First-principles data

* monoclinic MnCr2Se6 (C2/m), at 600 kelvin: r²SCAN+rVV10 frequency at 50% cumulative lattice thermal conductivity for 100 nm grains 55 cm^-1, frequency at 90% cumulative lattice thermal conductivity for 100 nm grains 100 cm^-1
* MnZrO3 (R3c), at 600 K: r²SCAN+U frequency at 50% cumulative lattice thermal conductivity for 100 nm grains 84 cm^-1, frequency at 90% cumulative lattice thermal conductivity for 100 nm grains 245 cm^-1
* cubanite (CuFe2S3) (Pnma), at 300 K: DFT-r2SCAN frequency at 50% cumulative lattice thermal conductivity for 100 nm grains 51 cm^-1, frequency at 90% cumulative lattice thermal conductivity for 100 nm grains 126 cm^-1
* Na4Ga3Ge3O12Br sodalite, at 300 kelvin: DFT-r2SCAN frequency at 50% cumulative lattice thermal conductivity for 100 nm grains 44 cm^-1, frequency at 90% cumulative lattice thermal conductivity for 100 nm grains 140 cm^-1
* monoclinic Sr3Pd2O6 (C2/c), at 600 kelvin: DFT-r2SCAN frequency at 50% cumulative lattice thermal conductivity for 100 nm grains 69 cm^-1, frequency at 90% cumulative lattice thermal conductivity for 100 nm grains 190 cm^-1
* monoclinic AgGaSeS (Cc), at 300 kelvin: DFT-r2SCAN frequency at 50% cumulative lattice thermal conductivity for 100 nm grains 40 cm^-1, frequency at 90% cumulative lattice thermal conductivity for 100 nm grains 159 cm^-1
* tetragonal SrAl2Te4 (I422), at 300 kelvin: r²SCAN+rVV10 frequency at 50% cumulative lattice thermal conductivity for 100 nm grains 51 cm^-1, frequency at 90% cumulative lattice thermal conductivity for 100 nm grains 308 cm^-1
* calcium-ferrite-type CaCr2O4, at 600 kelvin: r²SCAN+U frequency at 50% cumulative lattice thermal conductivity for 100 nm grains 144 cm^-1, frequency at 90% cumulative lattice thermal conductivity for 100 nm grains 291 cm^-1
* monoclinic CuAlTeS (Cc), at 600 kelvin: DFT-r2SCAN frequency at 50% cumulative lattice thermal conductivity for 100 nm grains 42 cm^-1, frequency at 90% cumulative lattice thermal conductivity for 100 nm grains 82 cm^-1
* tetragonal CuBe2GaSe4 (I-42m), at 300 kelvin: DFT-r2SCAN frequency at 50% cumulative lattice thermal conductivity for 100 nm grains 70 cm^-1, frequency at 90% cumulative lattice thermal conductivity for 100 nm grains 157 cm^-1
* tetragonal strontium lanthanum gallate (I4mm), at 300 kelvin: DFT-r2SCAN frequency at 50% cumulative lattice thermal conductivity for 100 nm grains 88 cm^-1, frequency at 90% cumulative lattice thermal conductivity for 100 nm grains 420 cm^-1
* TiMnCoSn (F-43m), at 300 K: DFT-r2SCAN frequency at 50% cumulative lattice thermal conductivity for 100 nm grains 61 cm^-1, frequency at 90% cumulative lattice thermal conductivity for 100 nm grains 155 cm^-1